DFT results

SbGa3Se4Te2 (Cm) / PET-MAD-S 1.6 (machine-learned potential) / energy of formation: -0.45 eV/atom
HgCu2SiS2Se2 (Fmm2, #42) / DFT-HSE06 / energy of formation: -0.46 eV/atom
SnPbAuI7 (P1, #1) / MS2 (remark: doubtful: it includes the strain energy of another functional's geometry) / energy of formation: -0.47 eV/atom
PbSiTe3 (P-31m, #162) / rVV10 / energy of formation: -0.14 eV/atom